DFT results

Calculations on a surface Zn atom (bonded to 3 O, and to O of the adsorbate; 0.1 Å above the adsorbate-free surface's top heavy atom) beside the adsorbed product of the step MeOH → OMe* + H* (MeOH dissociates at a bond to H) on clean wurtzite ZnO(10-10) (coverage 0.75 × 10¹⁴ cm⁻²) with r2SCAN+rVV10 (remark: the product may have lower forms) yield a shortest Zn-O bond distance of 1.91 Å, a maximum Zn–O bond length of 2.03 Å and a Zn(surface)-O(adsorbate) bond distance of 2.04 Å.